r²SCAN+rVV10 predicts that a surface C atom (bonded to 3 C, and to N of the adsorbate; 0.1 Å above the adsorbate-free surface's top heavy atom) beside reacted Hf(NMe2)4 (split into C8H23HfN4 (on C) and H (on C)) on diamond(100)-2×1, clean, symmetric-dimer model (surface coverage 0.99 nm⁻²) (remark: other products may be lower) has a d_min(C–C) of 1.52 angstrom, a longest C-C bond distance of 1.63 angstrom and a surface–adsorbate C–N bond length of 1.51 angstrom.
r²SCAN+rVV10 gives a C atom (in a molecule with no bond to the surface; bonded to 4 C) of intact adsorbed tBuCOOH on β-Si3N4 (0001) facet functionalized with NH2 at 6.0/nm² and NH at 6.0/nm² (surface coverage 0.67 nm⁻²) a d_min(C–C) of 1.53 angstrom, a longest C-C bond distance of 1.54 angstrom and a height relative to the topmost heavy atom of the surface before adsorption of 3.4 angstrom.
r²SCAN+rVV10 predicts that a C atom (bonded to 3 C and Ru) of intact adsorbed Ru(EtCp)2 on bare NiSi(010), in the setting Pnma, whose b is the shortest axis (coverage 0.44 per nm²) (remark: the thin slab distorts; the surface is metastable, as it has a lower form; partly dissociated, with a bond stretched by over 18%) has a d_min(C–C) of 1.42 angstrom, a longest C-C bond distance of 1.49 angstrom, a C-Ru bond distance of 2.30 angstrom and a height relative to the topmost heavy atom of the surface before adsorption of 3.3 angstrom.